Simulation summary

crystal; space group; system; method; remark; result; measured
monoclinic MoTeS4; P2/m, no. 10; (100)-plane biaxial strain: +2%; optB88-vdW; -; "electronic DOS in a window of about ±0.2 eV centered on the Fermi energy 0.326 states/eV per atom; spin polarisation in the vicinity of the Fermi level 53.49 %; largest atomic spin magnetic moment 1.702 μ_B"; -
trigonal SrLaAg2Sn2; P-3m1, no. 164; in the SrLaAg2Ge2 lattice; HSE06 hybrid DFT; doubtful: it relaxed to a cell whose proportions differ from the given one's by over 8%; calculated VBM–CBM gap 0.00 eV; -
AgCu2Pt; I-4m2; -; DFT (PBEsol); without LO-TO splitting; highest Γ-point phonon frequency 217 cm^-1; -
monoclinic K3Rh3Te5Se; Cm, no. 8; -; r2SCAN meta-GGA; -; "highest phonon frequency at q = 0 for the cell used in the calculation 201.7 cm^-1; mixing energy relative to KRhSe2 and KRhTe2 in the R-3m structure 10.51 meV per atom"; -
monoclinic HfSn3O8; C2/m, no. 12; -; HSEsol; -; calculated VBM–CBM gap 3.64 eV; -
Cd3S2Se; P31m; -; PET-OMat-S (machine-learned potential); -; V/N 27.4 Å³/atom; -
ullmannite-type IrSbSe; -; -; N12; -; E_form -0.45 eV/atom; -
orthorhombic TiMoN2; Amm2, no. 38; in the WMoN2 lattice; optB86b-vdW; -; electronic DOS in a window of about ±0.2 eV centered on the Fermi energy 0.224 states/eV per atom; -
A15 V3Ga; Pm-3n; on the lattice of V3Al; AM05; -; "electronic DOS in a window of about ±0.2 eV centered on the Fermi energy 1.835 states/eV per atom; spin polarisation in the vicinity of the Fermi level -2.11 %"; -
baddeleyite titania; -; +4.5% shear deformation between [100] and [010]; PBEsol+U; -; calculated VBM–CBM gap 2.64 eV; unstrained TiO2 (phase not stated): band gap = 3.3 eV
Sr2ZnAl3; Cm; -; DFT (PBEsol); -; V/N 23.8 Å³/atom; -
CsErS2; R-3m; +2.4% biaxial strain in the (0001) plane; DFT (PBEsol); -; V/N 28.6 Å³/atom; -